- gallium zinc oxide (amorphous, 2 Ga per 1 Zn), O atom (bonded to 3 Ga; 3.68 Å from the defect) at interstitial H (charge +1; as a hydroxyl; nearest metals Ga at 2.5 Å, Zn at 2.6 Å, Ga at 3.2 Å, Zn at 3.3 Å and Ga at 3.3 Å): r2SCAN (remark: not checked against measurements; a learned potential made the glass; includes a lasting rearrangement of the glass; without the cell's charged background, about 0.2 eV higher per unit of positive charge; with the core hole its sign may differ) initial-state O 1s binding-energy shift (relative to its element's mean in the defect-free film) 0.77 eV, initial-state O 1s binding-energy shift (relative to the same atom without the defect) 0.09 eV
- tungsten (Pm-3n, cubic), A15 structure, in tension along [111], other stresses relaxed: PBEsol (remark: the structure may change to another form before the highest stress) true tensile stress (at 22.5% tensile strain) 29.0 GPa, true tensile stress (at 25% tensile strain) 29.5 GPa, true tensile stress (at 27.5% tensile strain) 30.0 GPa, true tensile stress (at 30% tensile strain) 30.6 GPa, true tensile stress (at 32.5% tensile strain) 31.1 GPa, true tensile stress (at 35% tensile strain) 31.3 GPa
- reaction Ru(chd)(CO)3* → Ru(cyclo[CH2CHCHCHCHCH])(CO)3* + H* on Al-terminated RuAl(100) precovered with 22.3 Ru per nm², 1.61 nm² cell, chd: 1,3-cyclohexadiene: harmonic transition-state theory on RPBE//rev-vdW-DF2 (remark: the surface itself rearranges; may include the slab's own magnetism; the layer rearranges into a higher form than its reference, and a lower one may exist; an adsorbate's ring lies on the surface, and has nearly left its metal; it may split as it lands; the program warned about an electronic state; the search may have missed a lower arrangement of the layer; may be too fast, as any rise to the separated fragments isn't counted; further bonds break past the saddle) log10 of the forward rate constant in s⁻¹ (200 °C) 7.9, log10 of the forward rate constant in s⁻¹ (300 °C) 8.8, log10 of the forward rate constant in s⁻¹ (400 °C) 9.4
- hydroxylated α-cristobalite SiO2(101) (single silanols, 4.9 OH/nm²), band of the bend of CH bonded to two C and Ir (mixed with the C-C stretch of CH bonded to two C and Ir; scissor of CH2 bonded to two C; the highest in wavenumber of 8 such; one mode per cell) at the reacting site after the step O-H* + Ir(EtCp)(cod) → O-Ir(cod)* + EtCpH (cod = 1,5-cyclooctadiene), 1.6 nm² cell: rev-vdW-DF2 (remark: such values missed their lab check in r2SCAN+rVV10; the product may have lower forms) harmonic wavenumber 1434 cm-1
- F-43m BP containing 6.7×10²⁰ cm⁻³ of C_P defects (1.56% of P sites), periodic array of neutral dopants, at the undoped r2SCAN lattice, no spin-orbit coupling: r2SCAN (remark: the same calculation in HSE06 missed its lab check) computed change in the band gap on doping (between the host-like band edges) -0.016 eV
- m-zirconia, aluminum incorporated on the zirconium sublattice paired with the hydrogen interstitial, charge -1, spin 1/2, about C1 symmetry, nucleus: Al with 6 O at 1.88 to 2.10 Å, part of the defect, 4.25 Å from the atom with the most spin: DD-PBE0 on HSE06 geometries (remark: this charge is never the stable one) quadrupole coupling eQVzz/h of ²⁷Al 5.69 MHz, net spin on the atom (in its Voronoi cell) 0.000 electrons
- wurtzite-phase Al0.67Sc0.33N(0001) layer between two aluminum (111) contacts held at the same potential, 8 cation planes thick, ordered alloy with zigzag chains of the rarer cation, fcc Al strained to fit the film, abrupt single-domain model, polarized from bottom to top, with one N vacancy in the outermost layer at the bottom interface, one per 55 Å², neutral cell, planes counted from the interface that the polarization points away from: r2SCAN+rVV10 (remark: not checked against measurements; an electrode reconstructed) defect-induced band shift relative to the Fermi level in cation plane 7 0.01 eV, defect-induced band shift relative to the Fermi level in cation plane 8 0.01 eV
- the third intermediate in the aqueous cleavage of the Si-O bond of Si(NH2)3-OSiH3 (a cluster model of silicon oxynitride) by HO2⁻ (keeping its O-O bond), 3 further explicit waters, etchant at 1 mol/L, associative path; at this point: adduct: ωB97M-V/SMD//B3LYP-D4 Si-O Wiberg bond order (bond to the leaving group) 0.53, intrinsic atomic orbital charge on the central Si 1.71 e, intrinsic atomic orbital charge on the leaving O -1.03 e
- Mg3CdTe4 (P-43m), Pt on Mg's site, an ordered alloy: r2SCAN+rVV10 with HSE06 band edges (remark: a charge may not be stable) highest stable charge 2 e, lowest stable charge -2 e
- amorphous oxide with a metal composition of In:Ga:Zn = 3:1:1, O atom (bonded to 3 In; to 4 In without the defect; 3.42 Å from the defect) at an O vacancy (charge +2; the missing O was bonded to 4 In; nearest metals In at 2.2 Å, In at 2.6 Å, In at 2.7 Å, In at 3.1 Å and In at 3.6 Å): r2SCAN (remark: such values missed their lab check; a learned potential made the glass) quadrupole coupling C_Q of ¹⁷O -3.84 MHz, field-gradient asymmetry η 0.62
- gallium nitride, beryllium incorporated on the gallium sublattice paired with cadmium incorporated on the gallium sublattice, in its lowest form at each charge: DD-r2SCAN (remark: not checked against measurements) relaxation volume (charge -1, Fermi level at the valence band top) 1.8 Å³, relaxation volume (charge -1, Fermi level at the conduction band bottom) -4.2 Å³, slope of the formation energy with tensile biaxial strain in the (001) plane (charge -1, Fermi level at the valence band top) 8 meV/%, slope of the formation energy with tensile strain under uniaxial stress along [100] (charge -1, Fermi level at the valence band top, minimum over orientations) -17 meV/%, slope of the formation energy with tensile strain under uniaxial stress along [100] (charge -1, Fermi level at the valence band top, maximum over orientations) 14 meV/%
- one Zr atom on free-standing monolayer GaSe with one Se vacancy in the upper face: rev-vdW-DF2 on r2SCAN+rVV10 geometries (remark: the same calculation in r2SCAN+rVV10 missed its lab check) energy relative to the free atom (at the transition state for passing through) -2.92 eV, energy relative to an adatom on the pristine sheet (at the transition state for passing through) 2.30 eV
- rutile germanium dioxide (P4_2/mnm, tetragonal), oxygen divacancy, charge +1, spin 1/2, about C2h symmetry, nucleus: Ge with 4 O at 1.86 to 1.97 Å, with the most spin, mean of 2 alike: DD-PBE0 on HSE06 geometries quadrupole coupling eQVzz/h of ⁷³Ge 57.7 MHz, net spin on the atom (in its Voronoi cell) 0.266 electrons
- bare rutile SnO2(110), ordered monolayer of the thiol C12H10S (R-SH → RS* + H*, R = biphenyl-4-yl, H* on a surface anion), 4.66 molecules per nm², 2 per cell: BEEF-vdW on rev-vdW-DF2 geometries (remark: not checked against measurements; sensitive to the slab's thickness) reaction energy per molecule (from the uncoated surface and the gas, negative if favourable) -1.20 eV
- C diffusion along the Σ13 (510)[001] symmetric tilt grain boundary in fcc Cu: PBEsol (remark: the same calculation in r2SCAN missed its lab check) energy of the substitutional C above the most stable state of C there 0.65 eV, energy of the interstitial C above the most stable state of C there 0.00 eV
- wurtzite ZnO (P63mc), Cu on Zn's site next to a vacancy of O, charge 0, spin 1/2, about Cs symmetry, nucleus: Cu with 3 O at 1.91 to 1.95 Å, part of the defect and with the most spin: PBEsol on HSE06 geometries (remark: not checked against measurements; this charge is never the stable one; not a gapped ground state in this method; the sign means little, as η is near 1) quadrupole coupling eQVzz/h of ⁶³Cu 27.0 MHz
- anatase TiO2 co-doped with 1 Dy on Ti and 1 F on O sites per 16 formula units, lowest arrangement found, stress-free, space group Pm, the ideal anatase cell's axes a ≤ b: r2SCAN+rVV10 (remark: not checked against measurements; functionals give different space groups; includes local shifts around the defects) mean polar displacement of Ti along a 0.000 Å, mean polar displacement of Ti along b 0.007 Å, mean polar displacement of Ti along c 0.021 Å
- monoclinic hafnium oxide (P2_1/c, monoclinic), silicon incorporated on the hafnium sublattice paired with yttrium incorporated on the hafnium sublattice, charge 0, spin 1/2, about C1 symmetry, nucleus: Si with 5 O at 1.67 to 1.84 Å, part of the defect, 2.95 Å from the atom with the most spin: DD-PBE0 on HSE06 geometries (remark: a lower, rearranged state exists) net spin on the atom (in its Voronoi cell) -0.004 electrons
- boron arsenide (F-43m, cubic), in biaxial tension in (100), equal strains in the plane, free along its normal: r2SCAN distance between the B-As neighbours that the load stretches most (at 22% biaxial strain) 2.306 Å, distance between the B-As neighbours that the load stretches most (at 24% biaxial strain) 2.323 Å, distance between the B-As neighbours that the load stretches most (at 26% biaxial strain) 2.341 Å, distance between the B-As neighbours that the load stretches most (at 28% biaxial strain) 2.352 Å
- bare (110) face of GaAs, Ru atom (bonded to 4 O, and to As of the surface) of intact adsorbed RuO4, coverage 0.74 per nm²: r2SCAN+rVV10 (remark: partly dissociated, with a bond stretched by over 18%; a bond of the surface opens) shortest bond length Ru-O 1.65 Å, longest bond length Ru-O 2.01 Å, bond length Ru-As (to the surface) 2.60 Å, height above the adsorbate-free surface's top heavy atom 1.2 Å
- amorphous oxide with a metal composition of In:Ga:Zn = 2:1:2, O atom (bonded to 2 In and 1 Zn; 3.06 Å from the defect) at an O vacancy (charge +2; the missing O was bonded to 2 In, 1 Ga and 1 Zn; nearest metals Ga at 1.6 Å, Zn at 1.9 Å, In at 2.5 Å, In at 2.7 Å and In at 3.3 Å): r2SCAN (remark: not checked against measurements; a learned potential made the glass; includes a lasting rearrangement of the glass; without the cell's charged background, about 0.2 eV higher per unit of positive charge; with the core hole its sign may differ) initial-state O 1s binding-energy shift (relative to its element's mean in the defect-free film) -0.29 eV, initial-state O 1s binding-energy shift (relative to the same atom without the defect) 0.16 eV
- F/Pd(111) with 7.6 F atoms nm⁻² adsorbed on the originally clean surface, 0.79 nm² cell: r2SCAN+rVV10 (remark: a rebuilt layer, which a real surface needn't reach; from a provisional projection; its electronic state is in doubt; r2SCAN+rVV10's magnetism here may be an artefact) mean ICOHP of the intact back bonds to Pd before the modification (lifted surface Pd bonded to 4 F of the added atoms) -0.96 eV, mean ICOHP of the intact back bonds to Pd after the modification (lifted surface Pd bonded to 4 F of the added atoms) -0.20 eV
- P in fcc Ag at the Σ = 11 symmetric tilt boundary, GB plane (113), rotation axis [1-10], one solute atom per 0.70 nm²: r2SCAN (remark: only its sign was checked against measurements) Rice-Wang change in the work of separation per solute atom (negative if embrittling) (solute at its most stable site on either fracture surface) -0.71 eV, change in the work of separation per area (solute at its most stable site on either fracture surface) -0.16 J/m²
- AbbA CbA stacking of SnSSe (S-Sn-Se, bottom to top) on GaSe, sites lettered from the bottom, anions in capitals, strained to a common lattice: HSE06-D3(BJ) on r2SCAN+rVV10 geometries (remark: not checked against measurements; sensitive to the layer spacing, which this method didn't relax) energy relative to AbbA BaC stacking -9.01 meV per unit cell